At the r2SCAN, with independent particles level, Cr5B3 (I4/mcm) shows a film's extinction coefficient k at 193 nm of 2.17 and a film's refractive index n at 193 nm of 1.54. According to r2SCAN with the gap of HSE06, with independent particles, NiGa2Se4 (P-3m1) has a film's extinction coefficient k at 193 nm of 1.91, a film's refractive index n at 193 nm of 2.21 and a thickness for an optical density of 3 at 193 nm of 55 nm. At the r2SCAN+rVV10, with independent particles level, nevskite (BiSe) (P-3m1) shows a film's extinction coefficient k at 193 nm of 1.35 and a film's refractive index n at 193 nm of 0.85. According to r2SCAN+U with the gap of HSE06, with independent particles, Sr3V5O12 (Ia-3d) has a film's extinction coefficient k at 193 nm of 0.46 and a film's refractive index n at 193 nm of 2.32.